We ran r²SCAN on CaNd$_{2}$Ni$_{4}$Ga$_{2}$ (C2/m, #12) and found that its D(E) averaged from about 0.4 eV below to about 0.4 eV above E$_{F}$ is 0.827 states/eV per atom, its spin polarisation in the vicinity of the Fermi level is 33.76 % and its maximum local spin moment is 2.872 Bohr magnetons.

When a neutral Re antisite on the W site ($\mathrm{Re_{W}}$) in W$_{2}$MoReS$_{8}$ (Imm2, #44) (24-atom simulation cell) is calculated with rev-vdW-DF2 (remark: doubtful: the cells may differ in a second way, such as a distortion that only some of them made, so their differences needn't come from the stated change), the D(E) averaged from about 0.4 eV below to about 0.4 eV above E$_{F}$ is 0.399 states/eV per atom.

We ran PBEsol on a W-for-Ti substitution ($\mathrm{W_{Ti}}$) in Ti$_{2}$NbN$_{3}$ (Immm, #71) (25% W-doped, under -2% (010) epitaxial strain) and found that its D(E) averaged from about 0.4 eV below to about 0.4 eV above E$_{F}$ is 0.379 states/eV per atom.

We ran PBEsol on a neutral P-site vacancy ($\mathrm{V_{P}}$) (9-fold site) in ScRu$_{6}$P$_{4}$ (P$\bar{6}$m2, #187) (33-atom simulation cell) and found that its D(E) averaged from about 0.4 eV below to about 0.4 eV above E$_{F}$ is 0.673 states/eV per atom.